DFT results

DFT (PBE) run on monoclinic Cd1 Mg1 O4 Pb2 (Pm), strained +5.4% in shear between [001] and [010] finished: ⟨d_NN⟩ = 2.104 Å, smallest first-neighbour distance of oxygen = 1.942 Å, longest O–neighbour distance in the first coordination sphere = 2.380 Å
DFT-LDA run on monoclinic Cd4 Hg1 S5 (Cm) (remark: doubtful: it includes the strain energy of another functional's geometry) finished: formation energy per atom = -0.58 eV/atom
DFT (PBEsol) run on trigonal Al1 Ga1 N3 Y1 (P3m1) (remark: doubtful: the cell is unstable against strain in DFT) finished: elastic modulus C11 = 234.0 GPa, elastic modulus C12 = 105.8 GPa, elastic modulus C13 = 83.84 GPa, elastic modulus C33 = 338.8 GPa, elastic modulus C44 = -50.12 GPa
DFT (PBE) run on monoclinic Ag3 K2 Na3 Se4 (Cm), ε_biax = +1% in the (001) plane finished: E_strain = 0.678 meV/atom, average in-plane stress (σ_xx + σ_yy)/2 (tensile > 0) = 0.430 GPa